Calculated properties

reaction CO* → C* + O* on Si-terminated tetragonal WSi2(112) precovered with 14.5 Si per nm², supercell area of 1.24 nm² by rev-vdW-DF2 (remark: not checked against measurements; the surface itself rearranges; the layer rearranges into a lower form than its reference; an adsorbed state may be short-lived; the search may have missed a lower arrangement of the layer) => energy change of the surface reaction, each species adsorbed on its own -2.23 eV
a-In-Zn-O (cation ratio In:Zn = 1:3), In atom (bonded to 5 O; 3.84 Å from the defect) at an O vacancy holding one H (charge -1; as H on metal; the missing O was bonded to 2 In and 2 Zn; nearest metals Zn at 1.9 Å, In at 1.9 Å, Zn at 2.1 Å, In at 2.4 Å and Zn at 2.7 Å) by DFT-r2SCAN (remark: not checked against measurements; a learned potential made the glass; it may ionize in a larger cell; metals trap two of the electrons, and in HSE06 such forms are almost never as stable as charge +1; without the cell's charged background, about 0.2 eV higher per unit of positive charge; with the core hole its sign may differ) => In 1s XPS binding energy shift (initial-state approximation) referenced to the mean of all In sites in the defect-free film 0.03 eV, initial-state In 1s core-level shift (CLS) from the same atom's binding energy in the pristine structure -0.07 eV
Ga-site vacancy with H added, near the interface of Al$_{2}$O$_{3}$ on GaN(0001), at a depth of 0.8 Å in GaN, measured from interface 1 between its Ga face (0001) and Al$_{2}$O$_{3}$ by DFT-HSE06 (remark: one site in one model; a metastable level; includes a wider rearrangement of the stack; a broken-symmetry spin state; this method missed its lab check) => +1/0 CTL relative to the GaN VBM 0.59 eV
third intermediate in the aqueous cleavage of the Ge-O bond of Ge(OH)F2-OSiH3 (a cluster model of SiGe's oxide) by H2O2 (keeping its O-O bond), 3 further explicit waters, etchant at 1 mol/L, associative path; at this point: adduct by B3LYP-D4/C-PCM => Ge–O distance to the leaving group 1.840 Å